Calculations on intermetallic Ta$_{2}$Fe$_{3}$Ni$_{4}$ (space group #12) with DFT-PBEsol yield an average distance from the Ta site to its 12 nearest neighbors of 2.577 angstrom. Calculations on Ta5Cu (space group C2/m) with DFT-r2SCAN yield an average distance from the Ta site to its 12 nearest neighbors of 2.931 angstrom. With DFT-r2SCAN, we obtain for TaTi3Al8 (space group Cm) an average distance from the Ta site to its 12 nearest neighbors of 2.830 angstrom.